Calculations on the reaction O-TiBr3* + H2O → O-TiBr2(OH)* + HBr (co-reactant's ligand exchange; following O-H* + TiBr4 → O-TiBr3* + HBr; the grafted Ti is bonded to one O of the surface) on (101) surface of α-cristobalite SiO₂ with 4.9 Q³ silanols per nm² (1.63 nm² cell) with HSE06-D3(BJ)//r2SCAN+rVV10 with a CCSD(T) cluster correction (remark: r2SCAN+rVV10 missed its lab check on barriers) yield a forward barrier from the adsorbed state of 1.14 eV, a TS energy relative to isolated reactants of 0.15 eV, a reverse barrier height measured from the adsorbed product state of 0.46 eV and an overall activation energy (maximum energy increase from any state to any later state, including desorption) of 1.14 eV.